crystal & space group & case & functional & remark & result \\
\hline
polar orthorhombic (Pca21) HfO2 with N on 3.12% of the anion sites and F on 3.12% of the anion sites & - & stress-free, Hf32O60N2F2 cell, uniform polarization reversal with the polar and spacer layers swapping roles & DFT-PBEsol & not checked against measurements; another path to the same state is lower & activation barrier for ferroelectric switching 105.5 meV per formula unit \\
non-crystalline In-Ga oxide of metal composition In:Ga = 1:2 & - & nearest metal to an H on metal at an O vacancy holding two H (charge +2) & LAK ΔSCF on r2SCAN geometries & not checked against measurements; a learned potential made the glass; some sites aren't minima in HSE06; some sites include a lasting rearrangement of the glass & 1-standard-deviation spread of the Ga 2p XPS chemical shift over the 8 sites at which that atom is gallium 0.22 eV \\
non-crystalline In-Zn oxide of metal composition In:Zn = 1:2 & - & O atom (neighbours Zn at 1.98 Å (which has 4 O), Zn at 2.03 Å (4 O), In at 2.20 Å (5 O), In at 2.24 Å (6 O)), defect-free, melt-quenched sample 6, broadened by 1 eV, energy scale aligned to the experimental peak of ZnO & LAK with a full core hole on r2SCAN geometries & such values missed their lab check; a learned potential made the glass & oxygen K-edge photoabsorption onset (defined by σ reaching 0.25 Mb) 531.72 eV; center of gravity of the O K-edge absorption from 528 to 548 eV 538.17 eV; O K-edge XAS peak position (1st of 2 peaks) 533.6 eV; O K-edge XAS peak position (peak 2 of 2) 546.5 eV \\
bare Ni(111) & - & ordered monolayer of the phosphonic acid C8H19O3P (R-PO(OH)2 → RPO3H* + ½ H2, R = octyl), 3.85 molecules per nm², 1 per cell & rev-vdW-DF2 & this kind of calculation missed its lab check & monolayer height, measured from the uncoated surface's highest atom to the molecules' highest atom with H omitted 10.0 Å \\
cubic SrTiO$_3$ (Pm-3m) doped with F on 2.08% of the O sites (1.0×10²¹ cm⁻³) & - & neutral dopants on a regular lattice, r2SCAN cell of the dopant-free crystal, SOC off & DFT-r2SCAN & the same calculation in HSE06 missed its lab check; forms that distort the whole host were lower & calculated band-gap change ΔE$_g$ for jellium electron doping of the pure host to the same carrier concentration 0.088 eV; conductivity effective mass of the undoped host with an equal electron concentration in jellium 0.740 mₑ; unscreened plasma frequency of the undoped host with the same number of electrons in a jellium background 1.40 eV \\
Si$_2$N$_2$O (amorphous, surface groups per nm²: 1.7 NH$_2$, 3.4 OH, 3.4 NH) & - & etch step (*N)(*O)2Si(OH) + H2O(g) → (*O)2Si(OH)2 + *NH (H2O breaking the Si-N back bond, with a neighbouring group of the surface as the proton's relay), initial coordination shell of the reacting Si: 3 O at 1.62, 1.63 and 1.63 Å plus 1 N at 1.71 Å, scissile bond 1.71 Å, supercell area 1.18 nm² & r2SCAN+rVV10 & its edge-sharing tetrahedra may be unusually reactive; one patch of a glass that a learned potential made; one site of one small amorphous model; the surface is metastable, as it has a lower form & out-of-plane dipole change per cell with the reaction products still adsorbed (relative to the surface before reaction, positive outwards) -0.06 e Å \\
SiCl4 adsorbed on Si-terminated MnP-type RhSi(011) (axes b < a < c) precovered with 7.6 Cl per nm² & - & 1.58 nm² cell & RPBE//rev-vdW-DF2 & the same calculation in rev-vdW-DF2 missed its lab check on clean surfaces & adsorption energy E$_{ads}$ (negative = bound) 0.18 eV; adsorption energy penalty vs. the clean surface (positive = weaker binding) -0.10 eV \\
bare (110)-oriented Mo & - & band of the rock of CH3 bonded to Mo and Si (the 3rd highest in wavenumber of 3 such; one mode per cell) at the reacting site after the step SiHMe3 → SiMe3* + H*, 1.1 nm² per periodic cell & rev-vdW-DF2 & such values missed their lab check in r2SCAN+rVV10; the product may have lower forms & harmonic frequency 692 cm^-1 \\
aqueous cleavage of the Si-Ge bond of Si(OH)-Ge at a corner of a ten-atom cage cut from silicon and capped with H, as on a (111) face, with Si elsewhere (a cluster model of SiGe) by F⁻ & - & explicit solvation by 3 further H2O, 1 mol dm⁻³ etchant, by an associative mechanism & B3LYP-D4/C-PCM & this method missed its lab check; ωB97M-V's barriers for Ge and SiGe are far above those from measured etch rates & Gibbs free energy at 25 °C of the upper point relative to the lower point (points taken from the ωB97M-V barrier) 64.1 kJ/mol \\
Pt2Al3 & P-3m1 & free-standing 0.65 nm diameter [10-10] nanowire, 15 atoms per repeat, as Al9Pt6 & RPBE on rescaled r2SCAN geometries & not checked against measurements; partly reconstructed from the ideal cut & energy per atom relative to the bulk crystal at 0 K 0.862 eV per atom; energy relative to bulk, normalised to the nominal surface area (T = 0 K) 1.36 J m⁻² \\
pristine AlN(10-10) & - & reaction SiH2Cl2(g) → SiH2Cl* + Cl* (dissociative adsorption; SiH2Cl goes to the N atom and Cl to the Al atom) at two bonded surface atoms (bare Al and bare N), A$_{cell}$ = 1.23 nm² & HSE06-D3(BJ)//r2SCAN+rVV10 & its k-points omit Γ, so the gap may be too wide; the path is probably at a poor site & calculated thin-slab band gap including surface states with the products adsorbed 4.02 eV \\
amorphous In-Ga oxide (In:Ga = 1:5) & - & H atom (of a hydroxyl; nearest O at 0.981 and 1.75 Å; its O has Ga at 2.00 Å (which has 5 O), In at 2.17 Å (6 O), In at 2.43 Å (5 O)) at an O vacancy holding two H (charge +2; as one H on metal and a hydroxyl; the missing O was bonded to 3 Ga; nearest metals Ga at 1.9 Å, Ga at 2.2 Å, Ga at 2.3 Å, In at 3.5 Å and Ga at 3.7 Å) & HSE06 on r2SCAN geometries & such values missed their lab check, which had only other elements; a learned potential made the glass & ²H QCC (C_Q) 0.238 MHz; quadrupolar asymmetry parameter η$_Q$ 0.13 \\